Calculated properties

compound, space group, system, functional, remark, result
monoclinic HfO2, P2_1/c, "Lu–F complex (LuHf–FO), most stable geometry for each charge state", HSE06, not checked against measurements, "relaxation volume in charge state 0 4.8 Å3; dE_f/dε for biaxial strain in the (001) plane, tension positive, q = 0 -83 meV/%; dE_f/dε (uniaxial stress ∥ [100], tensile ε > 0, q = 0) -35 meV/%"
sinoite (Si2N2O), -, "H–P complex (H_i–P_Si), most stable geometry for each charge state", HSE06, not checked against measurements, "relaxation volume of the defect with charge -2, electron chemical potential at the VBM 17.1 Å3; ΔV_rel (q = -2, EF = EC) -1.4 Å3; ∂E^f/∂ε_biax, (001) plane, tensile ε > 0, q = -2, EF = VBM -232 meV/%; strain sensitivity of the charged-state formation energy at the VBM, q = -2, uniaxial tensile stress along [100], signed per unit tensile strain -109 meV/%"
CuAu-type InGaAs2, -, "Pd at the Ga position (PdGa), ordered alloy, lowest-energy configuration for each charge state", HSE06, the spin is unsure; not checked against measurements, "relaxation volume in charge state 0 -3.1 Å3; dE_f/dε for biaxial strain in the (001) plane, tension positive, q = 0 -80 meV/%; lower limit over orientations of the formation energy vs. tensile strain slope, [100] uniaxial stress in the tetragonal setting, charge 0 -75 meV/%; maximum strain derivative of the defect formation energy over orientations, uniaxial tension along [100] of the tetragonal cell, charge state 0 -4 meV/%"
diamond cubic Si, Fd-3m, "N on Si's site next to S on Si's site, in its lowest form at each charge", r²SCAN, -, "relaxation volume in charge state 0 -22.2 Å3; dE_f/dε for biaxial strain in the (001) plane, tension positive, q = 0 170 meV/%; dE_f/dε for uniaxial stress ∥ [110] (ε > 0 in tension, q = 0, min. over orientations) 9 meV/%; highest slope of formation energy vs. tensile strain among defect orientations, uniaxial stress along [110], charge 0 150 meV/%"
monoclinic ZrO2, P2_1/c, "N–Mg complex (NO–MgZr), most stable geometry for each charge state", DD-r2SCAN, not checked against measurements, "relaxation volume of the defect with charge +2, electron chemical potential at the VBM 3.7 Å3; ΔV_rel (q = +2, EF = EC) 4.4 Å3"
hexagonal Al5W, P6_322, rearranged defect originating from C_W, r²SCAN, a host atom left its site as it relaxed, defect relaxation volume (216-site supercell) 7.3 Å3; shortest defect–Al distance 1.94 Å; relaxation displacement of the C defect atom away from the site where it began 1.68 Å
α-quartz SiO2, P3221, "F on O's site next to Zr on Si's site, in its lowest form at each charge", HSE06, not checked against measurements, "relaxation volume of the defect with charge +1, electron chemical potential at the VBM 8.7 Å3; ΔV_rel (q = +1, EF = EC) 25.5 Å3; ∂E^f/∂ε_biax, (001) plane, tensile ε > 0, q = +1, EF = VBM -34 meV/%; minimum ∂E_form/∂ε over orientations, uniaxial tension along [100] with lateral relaxation, charge state +1, Fermi level at Ev -57 meV/%; max. dE_f/dε over orientations (uniaxial stress ∥ [100], tensile ε > 0, q = +1, EF = E_VBM) 35 meV/%"
α-Al2O3, R-3c, "Hf on Al's site next to Si on Al's site, in its lowest form at each charge", DD-r2SCAN, not checked against measurements, "relaxation volume in charge state 0 16.5 Å3; dE_f/dε for biaxial strain in the (001) plane, tension positive, q = 0 -504 meV/%; dE_f/dε (uniaxial stress ∥ [100], tensile ε > 0, q = 0) -178 meV/%"
c-In2O3, -, "Ga at the In position (GaIn), most stable geometry for each charge state", HSE06, not checked against measurements, "relaxation volume in charge state 0 -8.3 Å3; dE_f/dε for biaxial strain in the (001) plane, tension positive, q = 0 91 meV/%; dE_f/dε for uniaxial stress ∥ [110] (ε > 0 in tension, q = 0, min. over orientations) 22 meV/%; highest slope of formation energy vs. tensile strain among defect orientations, uniaxial stress along [110], charge 0 40 meV/%"
hexagonal Ti5Si3, P6_3/mcm, "diffusion of interstitial N, highest TS for [001] diffusion, N–Ti coordination number 3", r²SCAN, "rough, from a coarse k-mesh", V_rel 6.8 Å3
wurtzite BeO, -, "W at an interstitial site (W_i), in the energetically most favorable arrangement on its migration route", r²SCAN, a rival form or path lies close; not checked against measurements, "relaxation volume of the defect with charge +2, electron chemical potential at the VBM 22.6 Å3; ΔV_rel (q = +2, EF = EC) 38.4 Å3"
4H-SiC, -, "Mg–F complex (MgSi–FC), most stable geometry for each charge state", DD-r2SCAN, not checked against measurements, "relaxation volume of the defect with charge +1, electron chemical potential at the VBM 8.9 Å3; ΔV_rel (q = +1, EF = EC) 9.4 Å3; ∂E^f/∂ε_biax, (001) plane, tensile ε > 0, q = +1, EF = VBM -263 meV/%; minimum ∂E_form/∂ε over orientations, uniaxial tension along [100] with lateral relaxation, charge state +1, Fermi level at Ev -137 meV/%; max. dE_f/dε over orientations (uniaxial stress ∥ [100], tensile ε > 0, q = +1, EF = E_VBM) -86 meV/%"
ZnO, -, "Na–Li complex (NaZn–LiZn), most stable geometry for each charge state", HSE06, not checked against measurements, "relaxation volume of the defect with charge -1, electron chemical potential at the VBM 3.5 Å3; ΔV_rel (q = -1, EF = EC) 0.9 Å3; ∂E^f/∂ε_biax, (001) plane, tensile ε > 0, q = -1, EF = VBM -23 meV/%; minimum ∂E_form/∂ε over orientations, uniaxial tension along [100] with lateral relaxation, charge state -1, Fermi level at Ev -13 meV/%; max. dE_f/dε over orientations (uniaxial stress ∥ [100], tensile ε > 0, q = -1, EF = E_VBM) 4 meV/%"
trigonal Nb2N, P-31m, "Cl at an interstitial site (Cl_i), another low-energy site, Cl takes the site of one N and kicks it out, Cl with 6 Nb neighbors and 0.04 Å from the nearest ideal N site, host N off-lattice", r²SCAN, "rough, from a coarse k-mesh", V_rel 15.3 Å3
A-La2O3, -, "vacancy–Hf complex (VO–HfLa), most stable geometry for each charge state", r²SCAN, not checked against measurements, "relaxation volume of the defect with charge +3, electron chemical potential at the VBM -3.1 Å3; ΔV_rel (q = +3, EF = EC) -2.2 Å3; ∂E^f/∂ε_biax, (001) plane, tensile ε > 0, q = +3, EF = VBM 237 meV/%; minimum ∂E_form/∂ε over orientations, uniaxial tension along [100] with lateral relaxation, charge state +3, Fermi level at Ev 45 meV/%; max. dE_f/dε over orientations (uniaxial stress ∥ [100], tensile ε > 0, q = +3, EF = E_VBM) 47 meV/%"
W, Im-3m, "Mo on W's site next to a vacancy of W, in the lowest form on its migration path", RPBE, a rival form or path lies close; the same calculation in PBEsol missed its lab check, V_rel -5.7 Å3